Mg8Bi in I4/mmm, No. 139, (100) face, slab thickness = 9.7 Å
functional: MS-PBEl
density of electronic states g(E) within roughly 0.2 eV on either side of the Fermi level: 0.448 states/eV per atom

In2ZrTe3 in C2/m, No. 12, (010) face, slab thickness = 12.8 Å
functional: DFT-HSE06
IP: 4.67 eV

Cs2AuH5 in I4mm, No. 107, (100) face, slab thickness = 6.2 Å
functional: WC
E_vac − E_CBM: 1.16 eV

Na2Al2SSe3 in C2, Sb substituting for S, 1 in 6
functional: DFT-r2SCAN
a: 11.49 Å
lattice parameter b: 6.592 Å
unit-cell parameter c: 6.534 Å
mean distance between the dopant and its 2 nearest neighbours: 2.626 Å
ΔV_atom/V_atom: 1.558 %